Calculated properties

At the M06-SX level, InLaSe2 [R-3m, no. 166] shows a computed electronic band gap of 1.40 eV.
At the SevenNet-0 (machine-learned potential) level, TaPd [P4/nmm] (-0.8% uniaxial strain along [100]) shows a lowest zone-centre optic mode frequency (negative when imaginary) of 85.79 cm-1.
At the hybrid DFT (HSE06) level, TiW2NbC2 [Pm] (on the lattice of TiTa2NbC2) shows an electronic density of states near the Fermi level (within about 0.2 eV) of 0.299 states/eV per atom.
According to HISS+SOC, NbW2 [Cmcm, no. 63] (+1.2% (100) biaxial strain) has a cell volume per atom of 16.6 Å3/atom.